DFT results

At the DFT (LDA) level, Ta4NiCo (I422) (under uniaxial strain of +1.5% in the [001] direction) shows a density of states within about 0.2 eV of the Fermi energy of 0.937 states/eV per atom, a ΔE vs. the undeformed cell of 3.281 meV/atom and a longitudinal stress in uniaxial tension (+) or compression (−) of 4.780 GPa.
According to SCAN, K2NaCuF6 (Fm-3m) (remark: doubtful: it includes the strain energy of another functional's geometry) has an E_form of -2.64 eV per atom.
According to DFT (PBEsol), BeMn3Te4 (Cm) has an E_form of -0.02 eV per atom.
According to r2SCAN-L, LaRh2PtB (P4/mmm) has a density of states within about 0.4 eV of the Fermi energy of 0.242 states/eV per atom.